First-principles data

formula	symmetry	system	functional	remark	ΔE_sub [eV]
HfTi3VN5	R3m	Mn_V defect, 1 in 4	DFT-r2SCAN	doubtful: the cells may be in different spin or electronic states, so their differences needn't come from the stated change	0.7
CsGaSe2	C2/c	In_Ga defect, 1 in 8	DFT-PBEsol	-	0.4
CuBC4N4	P-43m	Hf_Cu defect, 1 in 4	r2SCAN+rVV10	-	0.8
Fe7CoB4	Amm2	Cr_Fe defect (site 2 of 5), 1 in 21	PET-OMat-S (machine-learned potential)	-	0.2
Au8AgZn5	I-4	Mg_Zn defect (site 1 of 2), 1 in 10	DFT-PBEsol	-	-0.5
NiAs-type SnCu	P63/mmc	Ga substituting for Sn, 1 in 16	DFT-r2SCAN	-	0.0
Cd3S2Se	Fdd2	Te substituting for Se, 1 in 4	r2SCAN+D4	-	0.6
La2PtNi4Sb3	C222	As_Sb defect (5-fold site), 1 in 9	SOGGA	doubtful: it includes the strain energy of another functional's geometry	-0.6